With DD-PBE0 on r2SCAN geometries, we obtain for La interstitial in a-Si₄O₅N₂ (charge 0 e, most stable site in each amorphous cell, cell-averaged) (remark: not checked against measurements; a learned potential made the glass; charge or spin leaves the guest in some cells) a dissolution energy with respect to a free La atom of -5.12 eV. Calculations on Ta on Mo's site in Mo3Al in Pm-3n (rich limits set by the pure elements or spontaneous vacancies, ignoring other compounds) with DFT (r2SCAN) (remark: not checked against measurements) yield a defect formation energy of dissolved Ta, Mo-rich chemical potentials, bulk Ta reference of -0.16 eV and a defect formation energy of dissolved Ta, Al-rich chemical potentials, bulk Ta reference of -0.50 eV. With DD-PBE0 on r2SCAN geometries, we obtain for an extra Ni atom in organosilicate glass (SiCOH) with CH₂ as a quarter of its bridges (charge state +2, EF at midgap, averaged over the lowest-energy site of each cell) (remark: not checked against measurements; the glass is a bond-switching model) a dissolution energy with respect to a free Ni atom of 0.28 eV. With r2SCAN on r2SCAN+rVV10 geometries, we obtain for one H2O molecule in a-GeO₂ (energetically preferred site in one glass model, centered 2.35 Å from the nearest atom of the unperturbed network, closest approach H–O at 1.74 Å) (remark: not checked against measurements; a learned potential made the glass) a ΔE_sol (free gas → dissolved state, negative if exothermic) of -0.74 eV. With PBEsol on r2SCAN geometries, we obtain for Hf on Al's site in RuAl in Pm-3m (rich limits set by the pure elements or spontaneous vacancies, ignoring other compounds) (remark: not checked against measurements) a defect formation energy of dissolved Hf, Ru-rich chemical potentials, bulk Hf reference of -1.53 eV and a defect formation energy of dissolved Hf, Al-rich chemical potentials, bulk Hf reference of -0.27 eV. Calculations on Pt_C in zirconium(IV) carbide in Fm3̄m (rich limits from the elemental reference phases or the onset of spontaneous vacancy formation, neglecting secondary compound phases) with RPBE on r2SCAN geometries (remark: not checked against measurements) yield a defect formation energy of dissolved Pt, Zr-rich chemical potentials, bulk Pt reference of 2.36 eV and a defect formation energy of dissolved Pt, C-rich chemical potentials, bulk Pt reference of 3.23 eV. With PBEsol on r2SCAN geometries, we obtain for interstitial Ni in amorphous SiBCN containing 8% H (charge state -1, EF at midgap, averaged over the lowest-energy site of each cell) (remark: not checked against measurements; the glass is a bond-switching model; the guest binds to a flaw of the glass in some cells; the glass settled further in some cells) a solution energy referenced to bulk Ni of 1.10 eV and a dissolution energy with respect to a free Ni atom of -4.36 eV. Calculations on Re_Ti in titanium monosilicide in Pnma with DFT (r2SCAN) (remark: not checked against measurements) yield a defect formation energy of dissolved Re, chemical potentials fixed by bulk Re and bulk Ti of 1.80 eV. Calculations on Al interstitial in a-W₃₆Si₁₄N₅₀ (optimized from starting points in the largest free-volume pockets, avg. over sites) with DFT (r2SCAN) (remark: not checked against measurements; a learned potential made the glass; the glass settled further at some sites; an estimate, as the glass settled further at some sites) yield a solution energy referenced to bulk Al of -1.12 eV. Calculations on La_Ag in metallic silver in Fm3̄m with DFT (r2SCAN) (remark: not checked against measurements) yield a solution energy of La relative to bulk La of 0.11 eV. With optB86b-vdW on r2SCAN geometries, we obtain for Be_Si in rhodium monosilicide in Pnma (rich limits from the elemental reference phases or the onset of spontaneous vacancy formation, neglecting secondary compound phases) (remark: not checked against measurements) a defect formation energy of dissolved Be, Rh-rich chemical potentials, bulk Be reference of -0.49 eV and a defect formation energy of dissolved Be, Si-rich chemical potentials, bulk Be reference of 1.08 eV. Calculations on Ni_C in Ti₂AlC in P6₃/mmc with optB86b-vdW on r2SCAN geometries (remark: not checked against measurements) yield a Ni impurity formation energy, referenced to bulk Ni and diamond of 3.13 eV. With DFT (r2SCAN), we obtain for one excess Ga atom in hydrogenated a-SiCN at 21 at.% H (charge 0 e, most stable site in each amorphous cell, cell-averaged) (remark: not checked against measurements; the glass is a bond-switching model; the guest binds to a flaw of the glass in some cells; the glass settled further in some cells) a solution energy referenced to bulk Ga of 0.89 eV and a dissolution energy with respect to a free Ga atom of -1.95 eV. With DFT (r2SCAN), we obtain for the V_Pd–C complex in dipalladium silicide in P6̄2m (energetically preferred Pd site, C adjacent to 2 Si and 2 Pd, includes forming the vacancy, carbon uptake from CH₄ giving off H₂, removed atom going to pure palladium) (remark: not checked against measurements) a solution energy without ZPE correction of 5.17 eV and a zero-point-corrected energy of solution ΔE_sol of 4.59 eV. With DFT (r2SCAN), we obtain for Y interstitial in a-TaC (optimized from starting points in the largest free-volume pockets, avg. over sites) (remark: not checked against measurements; a learned potential made the glass; an estimate, as the glass settled further at some sites; the glass settled further at some sites) a solution energy referenced to bulk Y of -1.08 eV. Calculations on In on N's site in Ti2N in P42/mnm (rich limits set by the pure elements or spontaneous vacancies, ignoring other compounds) with optB86b-vdW on r2SCAN geometries (remark: not checked against measurements) yield a defect formation energy of dissolved In, Ti-rich chemical potentials, bulk In reference of 5.89 eV and a defect formation energy of dissolved In, N-rich chemical potentials, bulk In reference of 10.24 eV. Calculations on K_W in wolfram in Pm3̄n (energetically preferred site among the inequivalent ones) with PBEsol on r2SCAN geometries (remark: not checked against measurements) yield a solution energy of K relative to bulk K of 7.75 eV. Calculations on the V_N–Cl complex in Ti₂CN in I4₁/amd (Cl next to 6 Ti, 8 C and 4 N, vacancy formation included, Cl from HCl releasing H₂, removed N referenced to the pure element) with PBEsol on rescaled r2SCAN geometries (remark: not checked against measurements) yield a solution energy without ZPE correction of 4.27 eV and an impurity solution energy after r2SCAN zero-point correction of 4.29 eV. Calculations on interstitial C in Mo3Si in Pm-3n (most stable site, C next to 1 Si and 1 Mo, C taken from CH4 with release of H2) with DFT (r2SCAN) (remark: not checked against measurements) yield a solution energy without ZPE correction of 4.95 eV and a zero-point-corrected energy of solution ΔE_sol of 4.38 eV. Calculations on Nb interstitial in a-InGaZnO₄ (charge state +5, EF at midgap, averaged over the lowest-energy site of each cell) with DD-PBE0 on r2SCAN geometries (remark: not checked against measurements; a learned potential made the glass) yield a dissolution energy with respect to a free Nb atom of -14.10 eV. With PBEsol on r2SCAN geometries, we obtain for Reᵢ in vanadium aluminium carbide in P6₃/mmc (remark: not checked against measurements) a solution energy of Re relative to bulk Re of 4.23 eV. Calculations on the V_Ta–C complex in tantalum diboride in P6/mmm (C coordinated to 3 B, host B displaced off-site, vacancy formation energy included, C referenced to diamond and removed Ta to elemental Ta) with r2SCAN+rVV10 on rescaled r2SCAN geometries (remark: not checked against measurements; the real crystal is probably full of vacancies, unlike this ideal one) yield a solution energy without ZPE correction of 4.86 eV. Calculations on Ir on Ni's site in NiSi in Pnma (rich limits set by the pure elements or spontaneous vacancies, ignoring other compounds) with DFT (r2SCAN) (remark: not checked against measurements) yield a defect formation energy of dissolved Ir, Ni-rich chemical potentials, bulk Ir reference of -0.57 eV and a defect formation energy of dissolved Ir, Si-rich chemical potentials, bulk Ir reference of -1.52 eV. Calculations on Ta on Ru's site in Ru2Al3 in I4/mmm with RPBE on r2SCAN geometries (remark: not checked against measurements) yield a defect formation energy of dissolved Ta, chemical potentials fixed by bulk Ta and bulk Ru of 1.70 eV. Calculations on Ag_O in iridium(IV) oxide in P4₂/mnm with RPBE on r2SCAN geometries (remark: not checked against measurements) yield a dissolution energy of Ag with bulk Ag and O₂ as reference states of 6.14 eV. With optB86b-vdW on r2SCAN geometries, we obtain for La_Ta in tantalum(IV) carbide in Fm3̄m (rich limits from the elemental reference phases or the onset of spontaneous vacancy formation, neglecting secondary compound phases) (remark: not checked against measurements) a defect formation energy of dissolved La, Ta-rich chemical potentials, bulk La reference of 3.20 eV and a defect formation energy of dissolved La, C-rich chemical potentials, bulk La reference of 2.61 eV. Calculations on one N2 molecule in amorphous Y2O3 (at one cell's lowest site, centred 1.04 Å from the nearest atom of the undisturbed glass, closest contact N to Y 2.46 Å) with r2SCAN on r2SCAN+rVV10 geometries (remark: not checked against measurements; a learned potential made the glass; bonds of the glass change) yield a ΔE_sol (free gas → dissolved state, negative if exothermic) of 0.64 eV. With DFT (r2SCAN), we obtain for In_Au in gold dialuminide in Fm3̄m (rich limits from the elemental reference phases or the onset of spontaneous vacancy formation, neglecting secondary compound phases) (remark: not checked against measurements) a defect formation energy of dissolved In, Au-rich chemical potentials, bulk In reference of 2.16 eV and a defect formation energy of dissolved In, Al-rich chemical potentials, bulk In reference of 0.71 eV. With optB86b-vdW on r2SCAN geometries, we obtain for W_Ni in Ni₂Al₃ in P3̄m1 (rich limits from the elemental reference phases or the onset of spontaneous vacancy formation, neglecting secondary compound phases) (remark: not checked against measurements) a defect formation energy of dissolved W, Ni-rich chemical potentials, bulk W reference of 3.68 eV and a defect formation energy of dissolved W, Al-rich chemical potentials, bulk W reference of 2.14 eV. Calculations on Ir_B in titanium diboride in P6/mmm with PBEsol on r2SCAN geometries (remark: not checked against measurements; may not be converged with the cell's size) yield a defect formation energy of dissolved Ir, chemical potentials fixed by bulk Ir and bulk B of 6.59 eV. Calculations on Sc_Si in dinickel silicide in Pnma with RPBE on r2SCAN geometries (remark: not checked against measurements) yield a defect formation energy of dissolved Sc, chemical potentials fixed by bulk Sc and bulk Si of 0.58 eV. With r2SCAN on r2SCAN+rVV10 geometries, we obtain for one triplet O2 molecule in silicon-rich hydrogenated amorphous silicon nitride (SiN:H) with 13% H (modelled as Si52N56H16) (at one cell's lowest site, centred 2.57 Å from the nearest atom of the undisturbed glass, closest contact O to H 2.53 Å) (remark: not checked against measurements; the glass is a bond-switching model; the search can miss sites where the gas takes an electron or reacts) a ΔE_sol (free gas → dissolved state, negative if exothermic) of -0.01 eV.